DFT results

Formula & Space group & System & Theory & Remark & Result \\
\hline
Co1 Ni1 Zr2 & Amm2, orthorhombic & - & r2SCAN & - & incompressibility 138 GPa \\
H3 Na1 O6 Rb2 S1 & R3, rhombohedral & NM calculation & r2SCAN & - & calculated E_gap 1.80 eV \\
Au2 Pt1 Sn4 & R-3m, rhombohedral & - & r2SCAN+rVV10 & - & net magnetic moment μ 0.00 Bohr magnetons per atom \\
Cr1 Ge1 O6 Sb1 & P4_2nm, tetragonal & - & r2SCAN+U+rVV10 & - & D_calc 6.19 g/cc; decomposition energy (negative if stable) -2 meV atom⁻¹ \\
Al1 B1 S4 Zn1 & I-4, tetragonal & - & r2SCAN+rVV10 & - & D_calc 2.97 g/cc; decomposition energy (negative if stable) 23 meV atom⁻¹; cohesive energy per atom 4.33 eV atom⁻¹ \\
Ba3 Fe3 Ge2 O14 Ta1 & P321, trigonal & - & HSE06 & - & calculated E_gap 4.14 eV \\
Ba1 Fe1 S5 Sm2 & I4/mcm, tetragonal & (112) face & RPBE & - & CO adsorption energy (RPBE) -0.52 eV \\
Sc2PdAg & Fm-3m & - & r2SCAN & - & net magnetic moment μ 0.00 Bohr magnetons per atom \\
beta-tetraphosphorus pentasulfide & - & - & r2SCAN+rVV10 & no self-trapped carrier was found & E_ST (hole) 0.00 eV \\
Mg2HgSe3 & Cc & neutral Se vacancy & r2SCAN+rVV10 & - & change in net spin moment caused by a single vacancy 0.00 Bohr magnetons \\
Au1 La5 Te4 & I4/m, tetragonal & (001) face & r2SCAN+rVV10 & - & E_ads(O) with this run's functional -1.90 eV \\
Cd1 Hg1 Mg2 S4 & I-42m, tetragonal & - & r2SCAN+U, scaled to measurement & - & photoluminescence (PL) emission energy of divalent manganese from r2SCAN with a Hubbard U correction 2.14 eV \\
Mg18 O27 Ti1 Zn8 & R-3m, rhombohedral & - & r2SCAN & - & V/N 9.5 A^3/atom \\
Hf1 N1 Zn1 Zr1 & Cmcm, orthorhombic & neutral zinc vacancy & r2SCAN & - & change in net spin moment caused by a single vacancy 0.00 Bohr magnetons \\
Cu1 Hg2 In1 Se4 & Cm, monoclinic & hydrogen in an interstitial position & the study of a defect (r2SCAN+rVV10, against HSE06's band edges) & - & defect formation energy (DFE) with E_F at the center of the band gap, under defect-favoring growth conditions 1.01 eV \\
O3 Sn2 Sr1 & Pcca, orthorhombic & gap: HSE06 & the Bethe-Salpeter equation (on r2SCAN's bands) & - & lowest singlet exciton binding energy from the Bethe–Salpeter equation 0.583 eV; energy of the first bright exciton relative to the lowest singlet exciton 293 meV; splitting between the lowest singlet and the first non-dark singlet 143 meV; E(S_1) − E(T_1) 366.0 meV \\
Ba15FeP48 & P1 & - & r2SCAN+rVV10 & the magnetic order is undecided & largest local moment 3.25 Bohr magnetons; magnetization 0.03 T; ferromagnetic stabilization energy relative to the lowest competing magnetic order 0.0 meV per magnetic atom \\
In4 Lu5 & P6_3/mcm, hexagonal & - & r2SCAN+rVV10 & - & ΔH_f -0.50 eV atom⁻¹ \\
Al4SnO7 & C2/c & - & HSE06 & - & calculated smallest valence-to-conduction band separation at the same k-point 4.10 eV \\
Ga2 Mg3 O6 & Pmc2_1, orthorhombic & - & r2SCAN & - & ΔH_f -2.52 eV atom⁻¹ \\
As1 B1 Ba1 O5 & P3_121, trigonal & - & r2SCAN & - & D_calc 4.57 g/cc; decomposition energy (negative if stable) -22 meV atom⁻¹; cohesive energy per atom 5.56 eV atom⁻¹ \\
zirconium digermanide & Cmcm, orthorhombic & fluorine in an interstitial position & r2SCAN & - & relaxation volume Ω_rel of an interstitial fluorine atom 15.4 Å³; change in the cell's net magnetic moment due to a single fluorine interstitial 0.00 Bohr magnetons \\
ordered Rb0.5K0.5Ag & Cmcm, orthorhombic & - & r2SCAN+rVV10 & - & net magnetic moment μ 0.00 Bohr magnetons per atom \\
Sr5O4 & I4/m & - & HSE06 & - & calculated smallest valence-to-conduction band separation at the same k-point 1.47 eV; calculated E_g^SOC 0.56 eV \\